Simulation summary

We ran HSE06 on Ag2CdSnSeS3 (space group Cm) and found that its p-type Fermi surface complexity factor calculated with the HSE06 hybrid functional is 2.1, its hole mass mh along the lowest-mass direction with the HSE06 hybrid functional is 0.30 mₑ, its largest principal hole effective mass (HSE06) is 4.17 mₑ, its minimum vertical separation between the two highest valence bands near the VBM (HSE06) is 0.03 eV, its assured Nv*K* for holes (HSE06) is 2.1 and its assured hole density-of-states effective mass (HSE06) is 1.05 mₑ.
We ran r²SCAN on Ag2O3 (space group #43) and found that its computed band gap is 0.70 eV.
We ran r²SCAN on Th2CN (space group #166) and found that its formation energy from the elements is -1.10 eV atom⁻¹.
When CeNiIn (space group #189) (element: Ni) is calculated with PBEsol, harmonic, the lowest zone-centre optic phonon wavenumber calculated with PBEsol (negative when imaginary) is 85 cm⁻¹, the highest zone-centre vibrational frequency in PBEsol neglecting LO–TO splitting is 218 cm⁻¹, the minimum phonon wavenumber over wave vectors that double the unit cell (DFT-PBEsol, negative when imaginary) is 46 cm⁻¹, the most negative imaginary-mode wavenumber calculated with the PBEsol functional (0 if none) is 0 cm⁻¹, the ω_max (PBEsol phonons) is 233 cm⁻¹ and the PBEsol mean phonon frequency ⟨ω⟩ is 121 cm⁻¹.
When Fe4Zn9 (space group #217) is calculated with r²SCAN, the magnetic moment is 0.81 μ_B/atom.
When NaBaSi (space group #63) is calculated with r²SCAN, the r2SCAN square-wire resistivity ρ (w = 8 nm, T = 300 K, any SOC correction included) is 29.7 μΩ cm, the Drude relaxation time at 300 K (r2SCAN, with any spin-orbit correction) is 21.6 fs, the ρph(77 K) from Ziman's formula (r2SCAN, with any SOC correction) is 4.12 μΩ cm, the plasma energy ħω_p calculated with r2SCAN, including any SOC shift is 3.11 eV, the phonon-limited TCR at 300 K (r2SCAN, including any SOC correction) is 0.357 % per K and the maximum-to-minimum directional resistivity ratio from r2SCAN with any spin-orbit coupling correction is 24.40.
We ran r²SCAN, for the best-conducting or the mean polarisation on YNiAl2 (space group #63) (remark: above a zero of ε1 at 1.04 eV that is too damped to count) and found that its lowest plasmon energy (best-conducting or mean polarization) is 14.74 eV.
We ran Slack's formula on r²SCAN+U's elastic constants on PdV2O6 (space group P-1) and found that its lattice thermal conductivity at 300 K from the Slack model is 5.9 W/m-K.
When LaIr2Al2 (space group #129) is calculated with r²SCAN, the bulk modulus B is 139 GPa.
When CsTlPb (space group #8) is calculated with PBEsol, the density ρ is 7.07 g/cm^3, the energy relative to the most stable decomposition products is 16 meV atom⁻¹ and the Fermi-level density of states is 0.39 per eV per atom.
When hexagonal Pd2Ge (space group #189) is calculated with r²SCAN+rVV10, from the optical spectrum, the conduction-electron plasma energy is 4.89 eV.
We ran r²SCAN+rVV10 on BaCu2SnSe4 (space group #40) and found that its LTC in the direction of easiest heat flow at 300 K from the phonon Boltzmann equation at the r2SCAN level is 1.55 W/m-K.